formula  case  method  average effective coordination number of Zr  mean bond distance of Zr to its bonded neighbours [Å]  average effective coordination number of O  mean bond distance of O to its bonded neighbours [Å]
tetragonal P42/nmc ZrO2  polar-phase (101) in-plane lattice, ε∥ = -3%, this phase in its lowest-energy epitaxial orientation  r²SCAN+rVV10  6.6  2.133  3.3  2.133